Calculated properties

Q: What does r2SCAN+U give for CrCmTeO6 in P-31c?
A: The magnitude of the Cr spin magnetic moment with spin-orbit coupling is 2.42 μB, the magnitude of the Cm spin magnetic moment with spin-orbit coupling is 6.28 μB and the net spin magnetic moment including spin–orbit interaction is 3.84 μB per formula unit.

Task: estimate the r2SCAN result for Sc₃CoIr₂Sn₃ in P6̄2m, #189.
Answer: magnitude of the Co spin magnetic moment with spin-orbit coupling 0.85 μB

Q: What does r2SCAN+U+rVV10 give for TlYVCl6 in P-31c?
A: The magnitude of the V spin magnetic moment with spin-orbit coupling is 2.50 μB.

Task: estimate the r2SCAN result for BaNiIr₂ in R3m, #160.
Answer: magnitude of the Ni spin magnetic moment with spin-orbit coupling 0.50 μB and magnitude of the Ir spin magnetic moment with spin-orbit coupling 0.48 μB

Task: estimate the r2SCAN result for Na₃Tl₂RuO₆ in C2/m, #12.
Answer: magnitude of the Ru spin magnetic moment with spin-orbit coupling 0.81 μB and net spin magnetic moment including spin–orbit interaction 1.05 μB per formula unit

Task: estimate the r2SCAN result for Ca2FeAuN in P4/mmm.
Answer: magnitude of the Fe spin magnetic moment with spin-orbit coupling 2.26 μB

Task: estimate the r2SCAN result for Sr₃Th₃NpN₈ in R3̄m, #166.
Answer: magnitude of the Np spin magnetic moment with spin-orbit coupling 1.04 μB

Q: What does r2SCAN+U give for Tl4PaU3O12 in Im-3m?
A: The magnitude of the U spin magnetic moment with spin-orbit coupling is 0.86 μB.

Q: What does r2SCAN give for NaCeIrH₆ in F4̄3m, #216?
A: The magnitude of the Ce spin magnetic moment with spin-orbit coupling is 1.15 μB.

Q: What does r2SCAN give for Fe2CoPt in I4/mmm?
A: The magnitude of the Fe spin magnetic moment with spin-orbit coupling is 3.19 μB, the magnitude of the Co spin magnetic moment with spin-orbit coupling is 1.93 μB, the magnitude of the Pt spin magnetic moment with spin-orbit coupling is 0.44 μB and the net spin magnetic moment including spin–orbit interaction is 8.39 μB per formula unit.

Task: estimate the r2SCAN result for GdNpO₅ in C2/c, #15.
Answer: magnitude of the Gd spin magnetic moment with spin-orbit coupling 6.82 μB

Task: estimate the r2SCAN result for TaMnNi₄ in F4̄3m, #216.
Answer: magnitude of the Ta spin magnetic moment with spin-orbit coupling 0.22 μB, magnitude of the Mn spin magnetic moment with spin-orbit coupling 3.74 μB, magnitude of the Ni spin magnetic moment with spin-orbit coupling 0.34 μB and net spin magnetic moment including spin–orbit interaction 4.49 μB per formula unit

Task: estimate the r2SCAN result for Ca₂Ir₃ in Immm, #71.
Answer: magnitude of the Ir spin magnetic moment with spin-orbit coupling 0.48 μB

Q: What does r2SCAN+rVV10 give for CrTe₃ in P1̄, #2?
A: The magnitude of the Cr spin magnetic moment with spin-orbit coupling is 3.01 μB.

Q: What does r2SCAN give for SrAcCu₂F₈ in I4̄, #82?
A: The magnitude of the Cu spin magnetic moment with spin-orbit coupling is 0.43 μB and the net spin magnetic moment including spin–orbit interaction is 0.99 μB per formula unit.

Task: estimate the r2SCAN result for CuCd₂TeO₆ in C2/m, #12.
Answer: magnitude of the Cu spin magnetic moment with spin-orbit coupling 0.66 μB

Task: estimate the r2SCAN+U result for U(PO4)F in Pnma.
Answer: magnitude of the U spin magnetic moment with spin-orbit coupling 1.59 μB

Task: estimate the r2SCAN+U result for Rb₄PbNp₃O₁₂ in Im3̄m, #229.
Answer: magnitude of the Np spin magnetic moment with spin-orbit coupling 0.91 μB

Task: estimate the r2SCAN result for FePt₂Al₄ in R3̄m, #166.
Answer: magnitude of the Fe spin magnetic moment with spin-orbit coupling 2.26 μB

Q: What does r2SCAN give for LiGdPdSn in F4̄3m, #216?
A: The magnitude of the Gd spin magnetic moment with spin-orbit coupling is 7.08 μB.

Q: What does r2SCAN give for ScCo4Au in F-43m?
A: The magnitude of the Sc spin magnetic moment with spin-orbit coupling is 0.39 μB, the magnitude of the Co spin magnetic moment with spin-orbit coupling is 1.86 μB and the net spin magnetic moment including spin–orbit interaction is 6.29 μB per formula unit.

Task: estimate the r2SCAN result for SrBiPuO₆ in P3̄1c, #163.
Answer: magnitude of the Pu spin magnetic moment with spin-orbit coupling 1.08 μB

Task: estimate the r2SCAN result for Hf₂Co₂Ir₂InGa in P4̄m2, #115.
Answer: magnitude of the Co spin magnetic moment with spin-orbit coupling 1.52 μB

Q: What does r2SCAN+rVV10 give for NaTl₃Pu₂Se₆ in C2/m, #12?
A: The magnitude of the Pu spin magnetic moment with spin-orbit coupling is 4.01 μB.

Task: estimate the r2SCAN+U result for Ac₂NpO₅ in C2/c, #15.
Answer: magnitude of the Np spin magnetic moment with spin-orbit coupling 2.44 μB and net spin magnetic moment including spin–orbit interaction 2.86 μB per formula unit

Q: What does r2SCAN give for TiSn₂ in I4/mcm, #140?
A: The magnitude of the Ti spin magnetic moment with spin-orbit coupling is 0.64 μB.

Task: estimate the r2SCAN+U result for RaMoO₃ in P4/mmm, #123.
Answer: magnitude of the Mo spin magnetic moment with spin-orbit coupling 1.10 μB

Q: What does r2SCAN give for HfTiAu₂ in P4mm, #99?
A: The magnitude of the Ti spin magnetic moment with spin-orbit coupling is 0.46 μB.

Q: What does r2SCAN give for VWCr₂ in Fm3̄m, #225?
A: The magnitude of the V spin magnetic moment with spin-orbit coupling is 1.03 μB, the magnitude of the W spin magnetic moment with spin-orbit coupling is 0.38 μB, the magnitude of the Cr spin magnetic moment with spin-orbit coupling is 1.12 μB and the net spin magnetic moment including spin–orbit interaction is 0.66 μB per formula unit.

Q: What does r2SCAN+U give for PbCuOsO₅ in C2/c, #15?
A: The magnitude of the Cu spin magnetic moment with spin-orbit coupling is 0.19 μB and the magnitude of the Os spin magnetic moment with spin-orbit coupling is 0.24 μB.

Q: What does r2SCAN give for MnPdPtCu in F4̄3m, #216?
A: The magnitude of the Mn spin magnetic moment with spin-orbit coupling is 4.03 μB, the magnitude of the Pd spin magnetic moment with spin-orbit coupling is 0.13 μB and the magnitude of the Pt spin magnetic moment with spin-orbit coupling is 0.13 μB.

Q: What does r2SCAN+U give for Rb₂PuF₇ in C2/c, #15?
A: The magnitude of the Pu spin magnetic moment with spin-orbit coupling is 2.56 μB and the net spin magnetic moment including spin–orbit interaction is 2.84 μB per formula unit.